DFT results

We ran r2SCAN on r2SCAN+rVV10 geometries on an O atom (in C10H12HfLaO3; bonded to H, Hf and La) of the adsorbed product of the step Hf-O-H* + LaCp3 → Hf-O-La(C5H5)2* + CpH (earlier: HfCl4 binds at O-H and loses Cl as HCl, then H2O replaces the grafted group's Cl with OH, releasing HCl (three times)) on silanol-terminated SiO2 (α-cristobalite, (101) face) with 4.9 single ≡Si–OH sites per nm² (surface coverage 0.61 nm⁻²) (remark: the product may have lower forms) and found that its net Bader charge of the oxygen atom in the ground state is -1.29 e, its Bader atomic charge q(O) in the core-hole final state, hole charge counted is -0.83 e and its Bader electrons gained by the adsorbate upon core-hole creation (overestimates the charge transfer) is 0.15.